First-principles data

crystal & system & functional & remark & result \\
\hline
reaction IrCp(CO)2* + O* → IrCp(CO)* + CO2* on Ir(211) & - & rev-vdW-DF2 & this method puts whole depositions too far uphill; a pose with a barely broken bond is lower & reaction energy for separately adsorbed reactants and products 0.54 eV \\
reaction CH2CHCH* → C2H2* + CH2* on Si-terminated IrSi(011) (axes b < a < c) & - & optB88-vdW//rev-vdW-DF2 & not checked against measurements & reaction energy for separately adsorbed reactants and products 0.73 eV \\
the reaction Ru(C2H5)Cp(CO)2* → Ru(C2H5)(CO)2* + (Cp)* on Ru(10-15) & - & RPBE//rev-vdW-DF2 & this method puts whole depositions too far uphill & reaction energy for separately adsorbed reactants and products -1.96 eV \\
SiHN(CH3)2* dissociation into SiN(CH3)2* and H* on the Si-terminated C49-TiSi2(021) surface (a < c < b) & - & r²SCAN+rVV10//rev-vdW-DF2 & not checked against measurements & reaction energy for separately adsorbed reactants and products -0.38 eV \\
In2O3 with an amorphous structure & reaction In-O + HF → In-F + H-O of one molecule with one In-O bond, at one 2.3 Å bond picked as typical, with the attacked In bonded to 7 O, and the leaving O to 4 In at angles of 99°, 107° and 121° to the bond & PBE0-D3(BJ) on r²SCAN+rVV10 geometries & the same calculation in r2SCAN+rVV10 missed its lab check on reaction energies; a learned potential made the glass; other bonds change too; the search is unsure in glasses with a metal; the molecule falls apart with no barrier & Δ_rE relative to the infinitely separated molecule and glass, negative if exoergic -0.38 eV \\
elementary step Al(CH3)Cl2* + * → AlCl2* + CH3* on Al-terminated Al3Ti(110) & - & rev-vdW-DF2 & this method puts whole depositions too far uphill & reaction energy for separately adsorbed reactants and products 0.38 eV \\
hydroxylated α-cristobalite SiO2(101) with 4.9 single silanols per nm² & reaction O-SiH2(NEt2)* + H → O-SiH2* + HNEt2 (ligand's removal by a hydrogen atom; following O-H* + SiH2(NEt2)2 → O-SiH2(NEt2)* + HNEt2; the grafted Si is bonded to one O of the surface), 1.63 nm² cell & HSE06-D3(BJ)//r²SCAN+rVV10 & not checked against measurements & ΔE_rxn from the separated reactants to the separated products 0.29 eV \\
elementary step CHC* → C2* + H* at the Al/Sc-terminated (111) surface of Al3Sc & - & RPBE//rev-vdW-DF2 & not checked against measurements; the surface itself rearranges & reaction energy for separately adsorbed reactants and products -0.07 eV \\
Cu–CH3N(CH3)CH2C(CH3)O bond cleavage in adsorbed Cu(CH3N(CH3)CH2C(CH3)O) on Cu(111), with both fragments staying adsorbed & - & r²SCAN+rVV10//rev-vdW-DF2 & this method puts whole depositions too far uphill & reaction energy for separately adsorbed reactants and products 0.65 eV \\
surface reaction C2H5_ads → CH3_ads + CH2_ads over W(110) & - & rev-vdW-DF2 & not checked against measurements & reaction energy for separately adsorbed reactants and products -0.60 eV \\
the reaction SiCl3OH* → SiCl2OH* + Cl* on Ru/Si-terminated CsCl-type RuSi(110) & - & RPBE//rev-vdW-DF2 & not checked against measurements & reaction energy for separately adsorbed reactants and products -0.64 eV \\
native cobalt oxide, modelled as wurtzite CoO(0001) with 5.7 bridging OH/nm² & reaction [C4H9S]* + MoCl5 → Cl* + [C4H9S]MoCl4 at a full inhibitor layer of butanethiol (bound by BuSH + OH* → C4H9S* + H2O; 5.7 per nm²), less one molecule per cell,, 1.40 nm² cell & rev-vdW-DF2//r²SCAN+rVV10 & not checked against measurements; other bonds change too; this method nearly closes the oxide's gap & ΔE_rxn (separated reactants → separated products) 0.04 eV \\
SiH3Cl* → SiH2Cl* + H* on Si-terminated CoSi2(111) with 16.1 Si/nm² preadsorbed & 1.12 nm² cell & rev-vdW-DF2 & not checked against measurements & reaction energy for separately adsorbed reactants and products -0.85 eV \\
surface reaction NH* + O* → OH* + N* on the Rh(211) surface & - & rev-vdW-DF2 & not checked against measurements & reaction energy for separately adsorbed reactants and products -0.24 eV \\
reaction Ta((CH3)3CN)(N(CH3)2)3* → Ta((CH3)3CN)(N(CH3)2)2* + N(CH3)2* on Si-terminated TaSi2(10-12) & - & rev-vdW-DF2 & this method puts whole depositions too far uphill & reaction energy for separately adsorbed reactants and products -1.61 eV \\
the reaction CH2CHCHCH2* → CH2CHCHCH* + H* on N/Ti-terminated TiN(100) & - & rev-vdW-DF2 & not checked against measurements & reaction energy for separately adsorbed reactants and products 1.47 eV \\
elementary step SiI2N(C(CH3)(NCH(CH3)2))(CH(CH3)2)* → SiIN(C(CH3)(NCH(CH3)2))(CH(CH3)2)* + I* over NiSi2(111) with Si termination & - & RPBE//rev-vdW-DF2 & not checked against measurements & reaction energy for separately adsorbed reactants and products -0.71 eV \\
surface reaction TiI4* + AlH2* → AlH2I* + TiI3* on the Al-terminated γ-TiAl(110) surface & - & optB88-vdW//rev-vdW-DF2 & this method puts whole depositions too far uphill; an adsorbed state has a lower form, perhaps behind a barrier; a bond is so stretched that an adsorbate may be little more than its pieces & reaction energy for separately adsorbed reactants and products -1.67 eV \\
the reaction Al(N(CH3)2)(iPr-amd)* → Al(iPr-amd)* + N(CH3)2* on Al/Ni-terminated NiAl(110) & iPr-amd: N,N'-diisopropylacetamidinate & rev-vdW-DF2 & this method puts whole depositions too far uphill & reaction energy for separately adsorbed reactants and products 0.70 eV \\
the reaction N(CH3)2* → CH3NCH2* + H* on Mo/N-terminated β-Mo2N(001) & - & rev-vdW-DF2 & not checked against measurements & reaction energy for separately adsorbed reactants and products -0.66 eV \\
Al2O3 with an amorphous structure & reaction Al-O + H2 → Al-H + H-O of one molecule with one Al-O bond, at one 1.79 Å bond picked as typical, with the attacked Al bonded to 5 O, and the leaving O to 3 Al at angles of 121° and 129° to the bond & r²SCAN on r²SCAN+rVV10 geometries & the same calculation in r2SCAN+rVV10 missed its lab check on reaction energies; a learned potential made the glass; other bonds change too; the search is unsure in glasses with a metal; the attacked bond doesn't fully break & Δ_rE relative to the infinitely separated molecule and glass, negative if exoergic 2.10 eV \\
amorphous TiO2 surface bearing 4.1 OH groups per nm² & reaction [C4H10O3P]H* + Hf(NMe2)4 → [C4H10O3P]Hf(NMe2)3* + HNMe2 (Hf(NMe2)4 = tetrakis(dimethylamido)hafnium) at a full inhibitor layer of butylphosphonic acid (bound by BuPO3H2 + OH* → PC4H10O3* + H2O; 3.4 per nm²), 1.46 nm² cell & HSE06-D3(BJ)//r²SCAN+rVV10 & not checked against measurements; one patch of a glass that a learned potential made & ΔE, separated reactants → adsorbed products -2.05 eV \\
hydroxylated monoclinic ZrO2 (-111) surface with a bridging OH density of 4.5 nm⁻² & reaction [C2H3O2]* + Hf(NMe2)4 → NMe2* + [C2H3O2]Hf(NMe2)3* (Hf(NMe2)4 = tetrakis(dimethylamido)hafnium) at a full inhibitor layer of acetic acid (bound by AcOH + OH* → C2H3O2* + H2O; 4.5 per nm²), less one molecule per cell,, 1.33 nm² cell & HSE06-D3(BJ)//r²SCAN+rVV10 & not checked against measurements; in the adsorbed product the ligand only bridges to the surface & ΔE, separated reactants → adsorbed products -0.62 eV \\
stepped 4H-SiC(000-1) surface with bilayer steps, H-terminated except at the reaction site & reaction SiCl2(g) → SiCl2* (addition to dangling bonds; the Si atom bridges the two sites) at two neighbouring atoms of a step's edge (bare Si and bare Si), 2.62 nm² cell & RPBE//r²SCAN+rVV10 & not checked against measurements; a structure isn't fully relaxed; its electronic state is in doubt & E(product) − E(separated reactants) -2.51 eV \\
5-fold site of α-AlF3(01-12) & ligand transfer F* + BCl3 → Cl* + BFCl2, which hands Cl to a top Al atom (originally bonded to 5 F), 1.92 nm² cell & r²SCAN+rVV10 & not checked against measurements; the ligand ends on another atom & ΔE_rxn (separated reactants → separated products) -0.25 eV; E_des of the gaseous product 0.37 eV \\
reaction Me-amd* → CH3CNCH3* + CH3N* on Ni/Si-terminated NiSi(111) & Me-amd: N,N'-dimethylacetamidinate & r²SCAN+rVV10//rev-vdW-DF2 & not checked against measurements & reaction energy for separately adsorbed reactants and products -0.49 eV \\
reaction Rh(CH2CHCH2)(CO)2* → Rh(CO)2* + CH2CHCH2* on Si-terminated MnP-type RhSi(011) (axes b < a < c) & - & optB88-vdW//rev-vdW-DF2 & this method puts whole depositions too far uphill & reaction energy for separately adsorbed reactants and products -0.54 eV \\
Ti(0001) with a terrace Cl density of 0.8 per nm² & etch step *TiCl2 + *Cl → TiCl3(g) (the Ti is an adatom, and takes Cl from the terrace), 1.19 nm² cell & rev-vdW-DF2//r²SCAN+rVV10 & not checked against measurements; its electronic state is in doubt; other bonds change too; r2SCAN+rVV10's magnetism here may be an artefact & reaction energy excluding product desorption 0.21 eV \\
Al(CH3)2Cl* + CoCl2* -> Al(CH3)2Cl2* + CoCl* on Al/Co-terminated CoAl (110) & - & RPBE//rev-vdW-DF2 & this method puts whole depositions too far uphill; a bond is so stretched that an adsorbate may be little more than its pieces; a pose with a barely broken bond is lower; the program warned about an electronic state & reaction energy for separately adsorbed reactants and products -0.79 eV \\
the reaction BCl3* → BCl2* + Cl* on Ni(111) & - & rev-vdW-DF2 & not checked against measurements & reaction energy for separately adsorbed reactants and products -0.71 eV \\
Si(100)-(2×1) passivated with one Cl per dimer atom (two per dimer) & etch step (*Si)SiCl3 + *Si-Cl → *Si-*Si + SiCl4(g), where the two that stay were already bonded before the step (SiCl4 leaving, with a neighbour's Cl; once the site has reacted with 2 HCl), 1.18 nm² cell & HSE06-D3(BJ)//r²SCAN+rVV10 with a ωB97M-V cluster correction & not checked against measurements; includes the strain of a crowded layer & reaction energy excluding product desorption 0.79 eV \\
amorphous WO3 with 4.1 OH per nm² (a model of tungsten's native oxide) & reaction O-H* + RuCp2 → O-Ru(C5H5)* + CpH (RuCp2 = bis(cyclopentadienyl)ruthenium), 1.46 nm² cell & optB88-vdW//r²SCAN+rVV10 & not checked against measurements; one patch of a glass that a learned potential made; other bonds change too & ΔE_rxn (separated reactants → separated products) 0.03 eV; by-product desorption energy 0.36 eV \\